- amorphous InGaZnO₄ with a low mass density of 5.24 g cm⁻³, In atom (bonded to 6 O; 3.85 Å from the defect) at an O vacancy holding two H (charge +2; as one H on metal and a hydroxyl; the missing O was bonded to 2 Ga and 1 Zn; nearest metals Ga at 1.8 Å, Zn at 2.0 Å, Ga at 2.7 Å, Zn at 3.1 Å and Zn at 3.6 Å): LAK on r2SCAN geometries (remark: such values missed their lab check, which had only other elements; a learned potential made the glass) nuclear quadrupole interaction constant C_Q(¹¹⁵In) 214 MHz